Task: estimate the the RPA on the rivals' mixture (on r²SCAN's orbitals) result for P3SSn4 (space group Pm-3m, No. 221).
Answer: energy above the mixture of competing phases (RPA) 45 meV/atom